DFT results

compound, system, theory, remark, result
"slab model of the monoclinic ZrO2 (-101) surface (P21/c, free-standing, 16 cation layers)", before adsorption, r2SCAN+rVV10, not checked against measurements, bond length averaged over cation layer 7 as counted from each of the two surfaces 2.144 Å; bond length averaged over cation layer 8 as counted from each of the two surfaces 2.144 Å
a free-standing (011) film of 8 cation layers cut from polar orthorhombic (Pca21) HfO2, "polar axis c, with 1 × (Cl⁻ added on the positive face and H⁺ added on the negative face) per 37 Å² cell", r2SCAN+rVV10, not checked against measurements, layer-averaged bond length for cation layer 7 (layer 1 at the positive polar face) 2.137 Å; layer-averaged bond length for cation layer 8 (layer 1 at the positive polar face) 2.080 Å
"isolated slab of 13 cation layers cleaved from bulk α-Al2O3 (corundum, R-3c) along the (10-10) plane", "indexed with a = 4.8 Å, b = 4.8 Å, c = 13.0 Å, no adsorbates", r2SCAN+rVV10, not checked against measurements, bond length averaged over cation layer 7 as counted from each of the two surfaces 1.897 Å
"slab model of the orthorhombic Pca21 Hf0.5Zr0.5O2 (101) surface (free-standing, 12 cation layers)", "P ∥ c, alternating Hf/Zr planes, 3 H2O(ads) per face and 1 H⁺ moved (P+ face → P− face) per 37 Å²", r2SCAN+rVV10, not checked against measurements, layer-averaged bond length for cation layer 7 (layer 1 at the positive polar face) 2.140 Å; layer-averaged bond length for cation layer 8 (layer 1 at the positive polar face) 2.139 Å; layer-averaged bond length for cation layer 9 (layer 1 at the positive polar face) 2.140 Å; layer-averaged bond length for cation layer 10 (layer 1 at the positive polar face) 2.139 Å; layer-averaged bond length for cation layer 11 (layer 1 at the positive polar face) 2.143 Å; layer-averaged bond length for cation layer 12 (layer 1 at the positive polar face) 2.122 Å
C2/m β-Ga2O3 as a free-standing (010) film of 10 cation layers, "hkl in the 12.2 × 3.0 × 5.8 Å cell setting, O → 2 F substitution at a coverage of 2 per 69 Å² on each surface", r2SCAN+rVV10, not checked against measurements, mean cation–anion bond length in cation layer 7 (numbered from the higher-vacuum-level side) 1.929 Å; mean cation–anion bond length in cation layer 8 (numbered from the higher-vacuum-level side) 1.925 Å; mean cation–anion bond length in cation layer 9 (numbered from the higher-vacuum-level side) 1.935 Å; mean cation–anion bond length in cation layer 10 (numbered from the higher-vacuum-level side) 1.892 Å
a free-standing (001) film of 10 cation layers cut from rutile (P42/mnm) TiO2, "2×2 cell, with 12 H2O taken up on each face per 84 Å² cell", r2SCAN+rVV10, not checked against measurements; some molecules are loosely bound and turn easily; sensitive to the arrangement of H, mean cation–anion bond length in cation layer 7 (numbered from the higher-vacuum-level side) 1.953 Å; mean cation–anion bond length in cation layer 8 (numbered from the higher-vacuum-level side) 1.951 Å; mean cation–anion bond length in cation layer 9 (numbered from the higher-vacuum-level side) 1.947 Å; mean cation–anion bond length in cation layer 10 (numbered from the higher-vacuum-level side) 1.936 Å